{"compound": "Gd6UO12", "space_group": "R-3", "method": "r2SCAN meta-GGA", "magnetic moment per atom [μ_B/atom]": 2.21}